First-principles data

Crystal & Space group & System & Functional & Remark & Highest optical phonon frequency at Γ [cm-1] \\
\hline
PbSeTe$_2$Zn$_2$ & Cm & with the lattice vectors of PbCd$_2$SeTe$_2$ & PBEsol & without LO-TO splitting & 183 \\